Calculated properties

crystal & system & theory & remark & reactive adsorption energy from the gas (negative if exothermic) [eV] \\
\hline
MoCl5 adsorption complex on clean Mo(110) & coverage 0.89 per nm², reacted: split into MoCl (on Mo) and 4 × Cl (on Mo), 4 Mo-Cl bonds opened & r2SCAN+rVV10 & this method missed its lab check; other products may be lower & -8.87 \\
atomic F adsorbed on 4H-SiC(0001), with one H on each top Si atom & coverage 1.02 per nm², reacted: on 1 Si, H came loose from the slab, and in the surface 1 Si-H bond opened & HSE06-D3//r2SCAN+rVV10 & not checked against measurements; other products may be lower & -2.64 \\
SiMe3Cl adsorbed on bare monoclinic HfO2(001) & coverage 0.95 per nm², reacted: split into SiC3H9 (on O) and Cl (on Hf), 1 Si-Cl bond opened & ωB97M-V//r2SCAN+rVV10 & not checked against measurements; the surface is metastable, as it has a lower form; other products may be lower & -3.21 \\
2,2,6,6-tetramethyl-3,5-heptanedione (enol) adsorbed on amorphous SiO2 with 4.1 Si-CH3 per nm² & coverage 0.34 per nm², reacted: C12H23O2 (with CH3 from the surface, on Si) & RPBE-D3//r2SCAN+rVV10 & not checked against measurements; one small patch, and a learned potential made the glass; other products may be lower & -0.80 \\
ClF3 adsorbed on Ge(100)-(2×1), with one H on each dimer atom & coverage 0.78 per nm², reacted: split into FCl (on H) and 2 × F (on Ge), 2 Cl-F bonds opened & RPBE-D3//r2SCAN+rVV10 & not checked against measurements; other products may be lower & -4.87 \\
SiMe2Cl2 adsorbed on bare anatase TiO2(101) & coverage 0.86 per nm², reacted: split into SiC2H6Cl (on O and Ti) and Cl (on Ti), 1 Si-Cl bond opened & ωB97M-V//r2SCAN+rVV10 & not checked against measurements; other products may be lower & -1.57 \\
GaEt3 adsorbed on bare β-Ga2O3(010) & coverage 0.73 per nm², reacted: split into GaC4H10 (on O) and C2H5 (on Ga), 1 Ga-C bond opened & HSE06-D3//r2SCAN+rVV10 & not checked against measurements; the surface is metastable, as it has a lower form; other products may be lower & -3.87 \\
HCl on an initially clean (10-10) surface of GaN & coverage 1.01 per nm², reacted: split into Cl (on Ga) and H (on N), 1 Cl-H bond opened & RPBE-D3//r2SCAN+rVV10 & not checked against measurements & -2.88 \\